Calculated properties

GGA-PBEsol gives Cd1 Te5 Zn4 [No. 156] (-1% biaxial strain in the (0001) plane) (remark: doubtful) a mean electronic relative permittivity of 8.808 and a long-wavelength refractive index (mean over directions) of 2.968. OFR2 predicts that Cu1 In1 Sn2 [No. 123] has a calculated band gap of 0.00 eV. LDA gives Br6 Cd1 Ga1 Rb1 [No. 149] (remark: doubtful) a hole mass (harmonic mean over directions) of 1.818 m_e. GGA-PBEsol predicts that Mo5 Ta3 [No. 5] has a calculated band gap of 0.00 eV. r²SCAN gives Ba1 O3 Ta1 [No. 221] a resistivity at 300 K of 10.1 μΩ cm. r²SCAN predicts that Cd1 Pb2 S2 Se1 [No. 8] has an energy of formation of -0.68 eV per atom. TPSSh gives ZrSi2C3 [Pmm2] a calculated smallest direct gap of 1.353 eV. r²SCAN gives Al3 Hf8 Pb1 [No. 89] a density of states within about 0.4 eV of the Fermi level of 0.830 states/eV per atom, a highest zone-centre vibration of the computed cell of 384.2 cm⁻¹ and an energy of mixing from Hf2Pb and Hf2Al in the I4/mcm structure of -24.02 meV/atom. PET-OMat-S (machine-learned potential) predicts that RbTlCuAuI4 [C2] (-1% uniaxial strain along [100]) has a lowest optical phonon at the zone centre (negative if imaginary) of 16.92 cm⁻¹. HSE12 gives Co1 Mo2 Ta3 [No. 123] a volume of 15.8 Å³ per atom. r²SCAN gives SrCaCdAsSb [Cmc21] (+1% uniaxial strain along [100]) (remark: without LO-TO splitting) a top optical phonon of 216 cm⁻¹. HSE gives TiSn2Se6 [C2/m] (remark: doubtful) a calculated band gap of 0.51 eV. r²SCAN predicts that C2 Ga1 V4 Zn1 [No. 187] has a density of states within about 0.2 eV of the Fermi level of 0.510 states/eV per atom. PBEsol+SOC gives Cu1 P2 Sc6 [No. 189] a density of states within about 0.2 eV of the Fermi level of 1.722 states/eV per atom and a largest spin moment on one atom of 0.000 μB. GGA-PBEsol gives MgV4GaC2 [P-6m2] a volume of 12.3 Å³ per atom. DD-RSH-CAM gives Cu1 Lu1 O2 [No. 194] (-1.5% biaxial strain in the (10-10) plane, other dimensions held) a calculated band gap of 5.00 eV.